First-principles data

* substitutional F at the O site in a-InGaZnO with In:Ga:Zn = 2:1:3, at an O site originally bonded to Zn at 1.94 Å, Zn at 1.97 Å, In at 2.12 Å, In at 2.27 Å, Fermi level at the conduction band minimum, against ½F2 and ½O2: DFT-r2SCAN (remark: a learned potential made the glass; not checked against measurements; one site in one model) formation energy in charge state +1 -1.13 eV